At the r²SCAN+DMFT at 600 K with a fixed double counting, paramagnetic level, BiTi2CsTe (I4mm) (double counting: fixed, bands: r2scan, kelvin: 600) shows a paramagnetic DMFT band gap of 0.0 eV, a max. long-lived local moment m_z (DMFT, PM phase) of 0.76 μB and a maximum root-mean-square z component of the instantaneous local moment in DMFT of 1.74 μB.
At the a test of r²SCAN+U's magnetic order (no splitting calculated) level, TiFe2O5 (C2/c) (remark: not an altermagnet) shows a HSE06-calculated average altermagnetic (AM) splitting of opposite-spin bands of 0.000 eV.
According to r2SCAN meta-GGA, MnFeSi2 (P21) has a V/N of 11.3 A^3/atom.
At the r²SCAN+U level, Ni4ZnO8 (R-3m) shows a ρ_calc of 5.20 g/cm³ and an energy relative to competing phases of 89 meV atom⁻¹.